Calculated properties

DFT (r2SCAN) predicts that MoZn2Al (space group P4/mmm, tetragonal) has an atomic volume of 14.2 A^3/atom.
DFT (r2SCAN) predicts that Sc3Tl2InTe6 (space group C2/m, monoclinic) has an atomic volume of 31.5 A^3/atom.